Compound  Space group  System  Functional  Result  measured
LaLuO$_3$  P3m1  -1% uniaxial strain along [0001]  GGA-PBEsol  total (electronic + ionic) dielectric constant 20.9  unstrained LaLuO3 (perovskite, Pnma): static permittivity 22 (single crystal)
Zr$_6$TiN$_7$  R$\bar{3}$m  +1% biaxial strain in the (0001) plane  DFT-LDA  theoretical electronic band gap 0.00 eV  -
Fe$_9$PtNi$_2$  P4/mmm  at 15 GPa  GGA-PBE  net magnetization 2.08 μB per atom  -
ScCuTi$_2$O$_6$  I$\bar{4}$2m  -  MACE-MPA-0 (machine-learned potential)  volume 10.8 Å³ per atom  -